Computed values

- amorphous Al<sub>2</sub>O<sub>3</sub> with an OH density of 7.2 nm⁻², functionalized through Ru(chd)(CO)<sub>3</sub> → Ru(chd)(CO)<sub>2</sub>* + CO, chd = cyclohexadiene, H2 adsorbed, 1.11 nm² cell: rev-vdW-DF2//r²SCAN+rVV10 (remark: not checked against measurements; one patch of a glass that a learned potential made; the slab has a lower form) energy change on adsorption of the intact molecule (negative if bound) -0.09 eV
- methylated a-SiO<sub>2</sub> (SiOCH model) with 2.8 Si-CH<sub>3</sub> and 1.4 OH per nm², tris(tert-butoxy)(hydroxy)silane adsorbed on a full inhibitor layer of (dimethylamino)trimethylsilane (bound by SiMe3(NMe2) + H* → SiC3H9* + C2H7N; 0.7 per nm²), 1.45 nm² cell: optB88-vdW//r²SCAN+rVV10 (remark: not checked against measurements; one patch of a glass that a learned potential made; the slab may have a lower form) energy change on adsorption of the intact molecule (negative if bound) -1.28 eV
- bare Ru(0001), bis(cyclopentadienyl)nickel adsorbed on a full inhibitor layer of aniline (bound by aniline → C6H6N* + ½ H2; 1.9 per nm²), less one molecule per cell,, 1.57 nm² cell: r²SCAN+rVV10 (remark: not checked against measurements) energy change on adsorption of the intact molecule (negative if bound) -3.29 eV
- clean (110) surface of tungsten, dimethylbis(methylcyclopentadienyl)hafnium adsorbed on a full inhibitor layer of (dimethylamino)trimethylsilane (bound by SiMe3(NMe2) → SiC5H14N* + ½ H2; 2.0 per nm²), less one molecule per cell,, 1.48 nm² cell: optB88-vdW//r²SCAN+rVV10 (remark: not checked against measurements) energy change on adsorption of the intact molecule (negative if bound) -1.36 eV
- bare TiN(100), Mo(CO)6 adsorbed on a full inhibitor layer of ethanethiol (bound by EtSH → C2H5S* + ½ H2; 5.0 per nm²), 1.78 nm² cell: rev-vdW-DF2//r²SCAN+rVV10 (remark: not checked against measurements; its electronic state is in doubt) energy change on adsorption of the intact molecule (negative if bound) -0.31 eV
- (110)-oriented Mo with a (2×1) superstructure of O in threefold hollows (one O per two surface Mo atoms), MoOCl4 adsorbed, 1.12 nm² cell: rev-vdW-DF2//r²SCAN+rVV10 (remark: not checked against measurements; a lower, reacted state exists; a structure isn't fully relaxed; includes a rearrangement of the surface) energy change on adsorption of the intact molecule (negative if bound) -2.32 eV
- clean (111) surface of copper, TiI4 adsorbed, 0.88 nm² cell: rev-vdW-DF2//r²SCAN+rVV10 (remark: this method missed its lab check on desorption) energy change on adsorption of the intact molecule (negative if bound) -2.26 eV
- amorphous Si3N4 with 4.3 NH2 and 4.3 NH per nm², carrying the product of N-H* + MoO2(acac)2 → N-MoO2(acac)* + Hacac, H2 adsorbed, 2.33 nm² cell: rev-vdW-DF2//r²SCAN+rVV10 (remark: not checked against measurements; one patch of a glass that a learned potential made; the precursor's own reaction is doubtful; the reference surface relaxed to a lower form; the slab has a lower form) energy change on adsorption of the intact molecule (negative if bound) -0.06 eV
- Ge(100)-(2×1) with H-Ge-Ge-H surface dimers (one H per dimer atom), B2H6 adsorbed, 1.28 nm² cell: ωB97M-V//r²SCAN+rVV10 (remark: not checked against measurements) energy change on adsorption of the intact molecule (negative if bound) -0.27 eV
- amorphous HfO<sub>2</sub> with 6.7 OH/nm², (cyclopentadienyl)tris(dimethylamido)hafnium adsorbed on a full inhibitor layer of 1-hexyne (bound by BuCCH + OH* → C6H9* + H2O; 5.0 per nm²), less one molecule per cell,, 1.19 nm² cell: rev-vdW-DF2//r²SCAN+rVV10 (remark: not checked against measurements; one patch of a glass that a learned potential made) energy change on adsorption of the intact molecule (negative if bound) -0.69 eV
- amorphous MoO<sub>3</sub> with 4.1 OH/nm² (model of the native oxide on Mo), tricarbonyl(trimethylenemethane)ruthenium adsorbed on a full inhibitor layer of pyridine (bound by pyridine → C5H4N* + H*; 2.0 per nm²), 1.46 nm² cell: r²SCAN+rVV10 (remark: not checked against measurements; a structure isn't fully relaxed; one patch of a glass that a learned potential made) energy change on adsorption of the intact molecule (negative if bound) -0.89 eV
- hydroxylated monoclinic ZrO2(-111), with 4.5 bridging OH per nm², carrying the product of O-H* + MoO2(acac)2 → O-MoO2(acac)* + Hacac, H2 adsorbed, 1.33 nm² cell: rev-vdW-DF2//r²SCAN+rVV10 (remark: not checked against measurements) energy change on adsorption of the intact molecule (negative if bound) -0.14 eV